Computed values

| Compound | Space group | Case | Theory | Result |
|---|---|---|---|---|
| Mg3Ir3ZnGa2 | P-62m | - | PBEsol | N(E) within ~0.4 eV of EF 0.299 states/eV per atom |
| Ta2Au | P-1 | - | HSE06 | N(E) within ~0.4 eV of EF 0.593 states/eV per atom |
| A15 Mo3Sn | - | Sc_Mo, 1 in every 24 substituted | HSE06 | N(E) within ~0.4 eV of EF 0.441 states/eV per atom |
| Hf2Zr2GaSi | C2 | - | OFR2 | N(E) within ~0.4 eV of EF 0.791 states/eV per atom; alloy formation enthalpy from the I422 parent compounds Zr4GaSi and Hf4GaSi 4.760 meV per atom |
| BaIrS2 | Cmcm | - | r2SCAN | N(E) within ~0.4 eV of EF 0.439 states/eV per atom |
| Ti2NbMoSe8 | Cm | neutral V_Se (site 7 of 8), 24 atoms per supercell | rMS-RPBEl | N(E) within ~0.4 eV of EF 0.500 states/eV per atom; net spin magnetic moment per cell 0.001 μB; highest spin moment of any atom 0.003 μB |
| Hf2FeCoNi5 | P-1 | - | r2SCAN | N(E) within ~0.4 eV of EF 0.767 states/eV per atom; spin polarization near EF -32.72 %; highest spin moment of any atom 2.662 μB; alloy formation enthalpy from the C2/m parent compounds Hf2FeCo6 and Hf2FeNi6 -7.470 meV per atom |
| Ag7Cu | I4/mmm | neutral O_i, 32 atoms per supercell | HISS | N(E) within ~0.4 eV of EF 0.218 states/eV per atom |
| Ti3Zn3N | Fd-3m | Mn_Ti, 1 in every 12 substituted | HSE06 | N(E) within ~0.4 eV of EF 0.364 states/eV per atom; spin polarization near EF 4.12 %; net spin magnetic moment per cell 2.058 μB; highest spin moment of any atom 3.935 μB |
| HfTaNb4N6 | P-6m2 | Bi_Nb (site 1 of 2), 6.25% Bi substitution | r2SCAN | N(E) within ~0.4 eV of EF 0.257 states/eV per atom |
| CaPt3PdB | P6/mmm | In_Pd, 1 in every 6 substituted | r2SCAN | N(E) within ~0.4 eV of EF 0.351 states/eV per atom |
| BaYCuNiO5 | P4mm | - | r2SCAN+rVV10 | N(E) within ~0.4 eV of EF 0.357 states/eV per atom |